Calculated properties

crystal; symmetry; system; theory; remark; substitution energy E_sub [eV]
hexagonal NbCu₂; P6/mmm, no. 191; Mo_Nb, 1 of 12 replaced; LDA; doubtful: it includes the strain energy of another functional's geometry; 0.85
monoclinic Y₃Sc₂InN₆; C2, no. 5; Sr_Y (site 1 of 3), 1 of 9 replaced; PET-MAD-S 1.6 (machine-learned potential); -; 3.36
triclinic In₈P₅Sb₃; P1, no. 1; Se_Sb (site 1 of 3), 1 of 6 replaced; HSE06; doubtful: it includes the strain energy of another functional's geometry; -0.30
trigonal IrGe₄; P3₁21, no. 152; Mo_Ge (site 1 of 3), 1 of 24 replaced; MACE-MPA-0 (machine-learned potential); -; 1.04
monoclinic NiBiF₅; C2/c, no. 15; Cl_F (site 1 of 3), 1 of 20 replaced; MS1; "not the ground state; doubtful: it includes the strain energy of another functional's geometry"; 2.22
chalcopyrite MgSiP2; I-42d; Ge substituting for P, 1 in 20; PET-OMat-S (machine-learned potential); -; 1.72
cubic TaCo₄Cu; F-43m, no. 216; Li_Cu, 1 of 4 replaced; SevenNet-0 (machine-learned potential); -; -0.32
orthorhombic CaY₂O₄; Cmcm, no. 63; Hf_Y, 1 of 8 replaced; r2SCAN+D3(BJ); -; 1.20
triclinic Rh₂Cu₅; P-1, no. 2; Zn_Cu (next to 8 Cu and 4 Rh), 1 of 20 replaced; LDA; doubtful: it includes the strain energy of another functional's geometry; -0.77
monoclinic Ge₂N₂O; Cm, no. 8; As_Ge, 1 of 12 replaced; LDA; doubtful: it includes the strain energy of another functional's geometry; 3.41
hexagonal Ba₅Ga₅Sn; P-6m2, no. 187; Hf_Ba (14-fold site), 1 of 15 replaced; r2SCAN; -; 2.20
Ca₂PbBr₆; -; Cl_Br (next to 1 Ca and 2 Pb) in a sheet, 1 of 18 replaced; PET-OMat-S (machine-learned potential); -; -0.44
orthorhombic MnFe₃B₄; Pmm2, no. 25; Ru_Fe (site 3 of 3), 1 of 12 replaced; HSE06; doubtful: it includes the strain energy of another functional's geometry; -0.70
gamma′-TiCo₃; -; Au_Co, 1 of 24 replaced; PBEsol; doubtful; 0.06
rock-salt gallium(III) nitride; -; Ru_Ga, 1 of 16 replaced; HSE06; doubtful: it includes the strain energy of another functional's geometry; 1.95
Mg7Sb; P-6m2; In substituting for Mg (site 2 of 3), 1 in 42; rSCAN; doubtful: it includes the strain energy of another functional's geometry; -0.44